Simulation summary

PBE predicts that hexagonal ZrNi₃B₂ (P-62m) has a mean atomic volume of 10.8 Å3/atom.

r2SCAN with independent particles and G0W0's gap, at long wavelengths gives triclinic Cs₂Cd₃Nb₂S₉ (P1) (gap: G0W0, wavelength: 589, thickness: 500) an index of refraction n(λ → ∞) at the independent-particle level of 2.11 and a zero-frequency birefringence at the independent-particle level of 0.039.

r2SCAN+U gives hexagonal SrCaMn₂O₆ (P-6m2) a mean atomic volume of 11.9 Å3/atom.

r2SCAN gives NaTl2InF6 (Fm-3m) a bulk elastic modulus of 48 GPa.